Within HSE06, ThGeO4 in I41/a is found to have a calculated bandgap of 6.1 eV.